Task: estimate the r²SCAN result for Ru<sub>2</sub>WAl in Fm-3m (no spin).
Answer: volume per atom 14.1 Å³/atom

Task: estimate the r²SCAN result for ZrTaN2 in R-3m.
Answer: density ρ 11.06 g cm⁻³, energy relative to the most stable decomposition products 173 meV/atom, cohesive energy E<sub>c</sub> 7.26 eV per atom and Fermi-level density of states 0.34 per eV per atom

Task: estimate the r²SCAN result for the (001) surface of GeSi2O6 in C2.
Answer: E<sub>vac</sub> − E<sub>VBM</sub> 8.84 eV

Task: estimate the HSE06 result for InGa<sub>2</sub>Te<sub>3</sub> in C2/m.
Answer: calculated E<sub>g</sub>^dir 1.76 eV

Q: What does PBEsol give for Sc<sub>6</sub>Hf<sub>2</sub>Zr(122) surface in Amm2?
A: The surface formation energy is 1.53 J/m^2.

Task: estimate the r2SCAN+rVV10 result for Ga<sub>2</sub>P<sub>2</sub>HCl in Pmn2<sub>1</sub>.
Answer: density ρ 3.34 g cm⁻³, energy relative to the most stable decomposition products 16 meV/atom and cohesive energy E<sub>c</sub> 3.42 eV per atom

Task: estimate the r2SCAN+rVV10 result for PbCdBr<sub>4</sub> in I4<sub>1</sub>/a (anion: Br).
Answer: hydrolysis reaction energy ΔE for HBr generation 0.64 eV per H₂O

Q: What does r²SCAN give for Ca<sub>2</sub>Mg<sub>2</sub>ZrSi<sub>3</sub>O<sub>12</sub> in I4<sub>1</sub>/acd?
A: The total magnetic moment per atom is 0.00 μB/atom.